crystal	symmetry	case	theory	remark	highest optical phonon frequency at Γ [cm-1]
B₅N₃PAs	Imm2	+1.5% shear strain between [001] and [100]	PBEsol	without LO-TO splitting	1022
MoZr2Se3Te3	Cm	-	r2SCAN+rVV10	not the ground state; without LO-TO splitting	241
GeSH2	Cm	-	rVV10	without LO-TO splitting	4251
Zr3In	P63/mmc	-	HSE12s	without LO-TO splitting	210
Tl2BaSn2Te4	C2/m	-	MACE-MPA-0 (machine-learned potential)	without LO-TO splitting	138
W₄Se₅STe₂	P1	-	rVV10	without LO-TO splitting	349
foordite tin niobate	-	-3% biaxial strain in the (001) plane	PBEsol	without LO-TO splitting	896
TiNbP₂	P3̄m1	on the lattice of TiWP2	HISS	without LO-TO splitting	442
half-Heusler YPdSb	-	-	PBEsol	without LO-TO splitting	179
CaMgBiBr	R3̄m	-	r2SCAN+D3(BJ)	without LO-TO splitting	252
Sn₄Ge₇Pb	P3m1	-	PBEsol	without LO-TO splitting	250
Si₄C₃Ge	I4̄2m	-	r²SCAN	without LO-TO splitting	733
Cs₃RbPd₂Te₄	C2	at 4 GPa	r²SCAN	without LO-TO splitting	213
WGe2	I4/mmm	+1% biaxial strain in the (001) plane	SevenNet-l3i5 (machine-learned potential)	without LO-TO splitting	259
ScCu₂Sn₃	P6/mmm	-	PET-OMat-S (machine-learned potential)	without LO-TO splitting	206
Ga₂AlNAs₂	P3m1	-	HSE06	without LO-TO splitting	596